Computed values

r2SCAN gives YHfSbO6 [P-31c] (at a temperature of 300 K) a frequency ω at which the normalized cumulative κ_L of 100 nm grains reaches 50% of 78 1/cm and a frequency ω at which the normalized cumulative κ_L of 100 nm grains reaches 90% of 248 1/cm.
r2SCAN gives Zr3N4 [R-3m] (at a temperature of 300 K) a frequency ω at which the normalized cumulative κ_L of 100 nm grains reaches 50% of 125 1/cm and a frequency ω at which the normalized cumulative κ_L of 100 nm grains reaches 90% of 410 1/cm.